First-principles data

CH3C(O)O* + O* → CH2C(O)O* + OH* on Rh(100) by RPBE//rev-vdW-DF2 => activation barrier with respect to the separately adsorbed reactants 1.38 eV
the reaction Ru(cymene)(tmm)* + O* → Ru(cymene)* + CH2C(CH2)CH2O* on Ru(0001) precovered with 5.0 O per nm², 1.59 nm² cell, cymene: p-cymene, tmm: trimethylenemethane by r2SCAN+rVV10//rev-vdW-DF2 (remark: the same calculation in rev-vdW-DF2 missed its lab check on clean surfaces' barriers; a lower minimum lies just before the saddle; DFT didn't follow the whole path) => activation barrier with respect to the separately adsorbed reactants 0.13 eV
hydrogen abstraction from N2H4* by hfac* yielding NH2NH* and Hhfac* on the (100) face of iridium, Hhfac: hexafluoroacetylacetone (enol), hfac: hexafluoroacetylacetonate by RPBE//rev-vdW-DF2 => activation barrier with respect to the separately adsorbed reactants 0.59 eV